Simulation summary

MgRh4Zn2In (#123) / r²SCAN+SOC / near-Fermi-level density of states (DOS, window half-width ≈ 0.4 eV): 0.492 states/eV per atom